the gas-phase reaction TaI4 → TaI3 + I
functional: a collision-limit estimate on ωB97M-V//PBE0-D3(BJ) with Lindemann falloff
remark: not checked against measurements
log10 of an upper bound on the rate constant in s⁻¹ at 300 °C, in 100 Pa of N2: -9.5

gas-phase reaction Al(N(CH3)2)3 → Al(N(CH3)2)2 + N(CH3)2
functional: a collision-limit estimate on ωB97M(2)//PBE0-D3(BJ) with Lindemann falloff
remark: not checked against measurements
log10 of an upper bound on the rate constant in s⁻¹ at 300 °C, in 100 Pa of N2: -15.0